Compound  Symmetry  Theory  Calculated bandgap [eV]
Sr3Ga2As2S2  R-3m, No. 166  r2SCAN  0.6